r2SCAN+U gives TiCoFrOF5 (space group Imma, no. 74) a mean Bader effective charge Q_B of Fr of 0.96 e, a mean Bader effective charge Q_B of Co of 1.57 e, a mean Bader effective charge Q_B of Ti of 2.50 e, a mean Bader effective charge Q_B of O of -1.16 e and a mean Bader effective charge Q_B of F of -0.77 e.
r²SCAN gives Zr3Ir2Pd intermetallic (space group Cmmm, no. 65) an atomic volume of 18 Å³/atom.
r²SCAN gives Fe4Y3B4C3 (space group I4/mmm, no. 139) a B_0 of 123 GPa.
r²SCAN gives Sc8C3Se2 (space group C2/m, no. 12) a minimum scandium–carbon bond distance d_min of 2.28 Å and a minimum scandium–selenium bond distance d_min of 2.65 Å.
r²SCAN gives HfMn6Ge6 (hafnium manganese germanide) (space group P6/mmm, no. 191) a B_0 of 147 GPa.
r2SCAN+rVV10 gives Cs3NaSe2 (cesium sodium selenide) (space group Ibam, no. 72) a formation energy relative to the convex hull of 50 meV atom⁻¹, a cohesive energy per atom of 2.76 eV per atom and a density of 4.04 g/cm^3.
GW (G0W0 from r2SCAN) predicts that anti-K2NiF4-type Bi2Ca4O has a theoretical energy band gap of 2.0 eV.
r2SCAN+rVV10 predicts that RbGaSn2F8 (rubidium gallium tin fluoride) (space group P-1, no. 2) has a splitting of the top two valence bands of 1.01 eV.
r²SCAN predicts that AuZnGe (gold zinc germanide) (space group F-43m, no. 216) has an unscreened free-carrier plasma energy ħω_p of 7.09 eV, an energy of the lowest-lying plasmon of 12.61 eV, a plasmonic quality factor −ε_1/ε_2 at 633 nm of 0.05, an α_s (opaque sample) of 34 %, a visible transmittance T_vis at a film thickness of 10 nm of 26 % and an average interband ε₂ between 800 and 2500 nm of 18.
r²SCAN predicts that ScV5Ge5 (scandium vanadium germanide) (space group C2/m, no. 12) has an atomic volume of 15 Å³/atom.
r²SCAN gives Sr3Au6Sn2Si (strontium gold tin silicide) (space group P-3m1, no. 164) a spectral width of the indefinite-permittivity range of 0.00 eV and an average interband ε₂ between 800 and 2500 nm of 27.
r2SCAN+U predicts that ZnCr3O13P3 (space group P21/m, no. 11) has a fully spin-polarised energy range at the top of the valence band of 0.32 eV and a conduction band edge splitting ΔE_c between spin channels of 0.00 eV.
r²SCAN gives Tb2Ru3Si5 (terbium ruthenium silicide) (space group Ibam, no. 72) an ε_2 at 0.5 eV excluding the intraband (Drude) term of 33, an ε_2 at 0.75 eV excluding the intraband (Drude) term of 33, an ε_2 at 1 eV excluding the intraband (Drude) term of 25, an ε_2 at 1.25 eV excluding the intraband (Drude) term of 19, an ε_2 at 1.5 eV excluding the intraband (Drude) term of 19 and an ε_2 at 2 eV excluding the intraband (Drude) term of 15.
GW (G0W0 from r2SCAN) gives MgHg2S3 (magnesium mercury sulfide) (space group Imm2, no. 44) a theoretical energy band gap of 1.7 eV.
r²SCAN predicts that In5GaF8 (indium gallium fluoride) (space group I-4, no. 82) has an electron effective mass m_n* (density of states) of 1.5 m0, an effective density of states for electrons at T = 300 K of 4.8e+19 cm⁻³, an energy difference between the first and second conduction bands of 0.54 eV, an effective mass of holes of 4.2 m0, a valence band DOS mass of 11 m0 and a valence band effective density of states N_v at 300 K of 9.1e+20 cm⁻³.
r²SCAN gives LaRu2RhB2 (lanthanum ruthenium rhodium boride) (space group Cmmm, no. 65) a PDOS(E_F) of lanthanum 5d orbitals per eV per atom of La of 0.28, a PDOS(E_F) of lanthanum 4f orbitals per eV per atom of La of 0.080, a PDOS(E_F) of ruthenium 4d orbitals per eV per atom of Ru of 0.81, a PDOS(E_F) of rhodium 4d orbitals per eV per atom of Rh of 0.34 and a PDOS(E_F) of boron 2p orbitals per eV per atom of B of 0.17.